First-principles data

## NiCaLiF6 (No. 15)
r2SCAN+U results
mass per unit volume: 3.41 g/cm^3
energy relative to competing phases: 12 meV per atom

## MnNaO3 (No. 1)
r2SCAN+rVV10 results
formation enthalpy: -1.7 eV atom⁻¹